Calculations on a Zr dopant on a Sc site (site 2 of 3) in monoclinic Sc8C5 (#12) (1 of 16 replaced) with r²SCAN+SOC yield a mean density of states in a window of roughly ±0.4 eV centred on EF of 0.563 states/eV per atom.
With HISS, we obtain for cubic Zr2MoCu (#225) a mean density of states in a window of roughly ±0.4 eV centred on EF of 0.566 states/eV per atom.
Calculations on neutral antisite Bi on the Te sublattice in monoclinic La4BiAs2Te (#10) (calculated in a cell of 32 atoms) with DFT-HSE06 yield a mean density of states in a window of roughly ±0.4 eV centred on EF of 0.245 states/eV per atom.
Calculations on cubic arsenic monoselenide (AsSe) (#225) with DFT-PBEsol yield a mean density of states in a window of roughly ±0.4 eV centred on EF of 0.557 states/eV per atom.